Calculated properties

We ran LAK on r2SCAN geometries on a Zn atom (neighbours O at 1.93, 2.00 and 2.04 Å; H at 1.69 Å; nearest metal Zn at 2.83 Å; 1.64 Å from the defect) at an O vacancy holding one H (charge +1; as H on metal; the missing O was bonded to 1 In, 1 Ga and 2 Zn; nearest metals Zn at 1.6 Å, In at 2.2 Å, Zn at 2.6 Å, Ga at 3.1 Å and In at 3.4 Å) in a-InGaZnO4 model prepared by cooling at 270 K/ps (remark: such values missed their lab check; a learned potential made the glass; includes a lasting rearrangement of the glass; the sign means little, as η is near 1) and found that its zinc-67 quadrupolar coupling C_Q is 14.0 MHz and its η_Q is 0.96.